Crystal & System & Theory & Remark & Result \\
\hline
Fm-3m Co2MnGa(111) on P-6c2 BaTiSi3O9(0001) & - & r²SCAN+rVV10 with HSE06 band edges & this method failed a lab check: a barrier's change between two metals on one substrate & electron barrier 1.22 eV; hole barrier 3.85 eV \\
In$_{0.625}$Ga$_{0.375}$As$_{0.9375}$P$_{0.0625}$–InAsP (62.5% P) heterointerface, (001) orientation, at the in-plane lattice constant of InP & - & HSE06+SOC & - & electron barrier from the first layer into the second 0.172 eV; hole barrier from the first layer into the second 0.189 eV; calculated first layer's gap 0.595 eV; calculated second layer's gap 0.956 eV \\
Zr$_2$Ga/Ga$_2$AsSb(001) metal-semiconductor junction & - & r²SCAN with HSE06 band edges & this method failed its lab check & electron barrier -0.01 eV; hole barrier 0.42 eV \\
P-3m1 HfS2(0001) on R-3m Ca2AsI(10-14) & - & r²SCAN+rVV10 with HSE06 band edges & - & valence offset (film less substrate) -1.59 eV; conduction offset (film less substrate) -1.85 eV \\
CaCu5-type ThIr$_5$(0001)/hexagonal GaS(0001) & - & r²SCAN+rVV10 with HSE06 band edges & this method failed a lab check: a barrier's change between two metals on one substrate & electron barrier 0.65 eV; hole barrier 1.63 eV \\
cubic HfW$_2$(110) grown on cubic Y$_2$O$_3$(110) & - & r²SCAN+rVV10 & this method failed a lab check: work of separation & work of separation 2.41 J/m² \\
interfacial In occupying the Si site in the C54-TiSi$_2$(010)/Si(001) contact & 1.35×10¹⁴ per cm² & r²SCAN & an idealized interface; this method failed its lab check & shift of the electron barrier (doped less clean) 0.02 eV \\
I41/amd YSi2(001) on R3m BaTiO3(11-20) & - & r²SCAN+rVV10 with HSE06 band edges & this method failed a lab check: a barrier's change between two metals on one substrate & electron barrier 0.21 eV; hole barrier 3.45 eV \\
cubic AlAs(100) grown on rhombohedral La$_4$Ti$_3$O$_{12}$(10$\bar{1}$4) & - & r²SCAN+rVV10 & - & work of separation 1.66 J/m²; shortest distance across 1.74 Å; interface dipole 2.84 eV \\
Nb(110) coating on YTaO$_4$(010) (M′-fergusonite type) & - & r²SCAN+rVV10 & this method failed a lab check: a work of adhesion's change between two substrates & work of separation 1.62 J/m²; work of adhesion (at most twice the metal's surface energy) 1.62 J/m²; contact angle 110 degrees \\
SiO$_2$(100) (I$\bar{4}$2d) grown on fcc Al(100) & - & r²SCAN+rVV10 & an idealized interface; this method failed its lab check & inverse interface capacitance with relaxed ions -2.2 m²/F; added equivalent oxide thickness with relaxed ions -0.7 Å \\
film of a-Hf$_{0.5}$Mg$_{0.5}$O$_{1.29}$N$_{0.14}$ on 3C-SiC & - & r²SCAN with hybrid band edges & a learned potential made the glass; this method failed its lab check & electron barrier 2.402 eV; hole barrier 0.667 eV \\